Simulation summary

HSE06 at r²SCAN's lattice run on diamond cubic Si, Ge–C defect pair (Ge_Si–C_i), charge -1, Cs symmetry, local vibrational mode: the highest of 2 finished: vibrational wavenumber in the harmonic approximation using a cell with 64 sites and a single k point = 1025 1/cm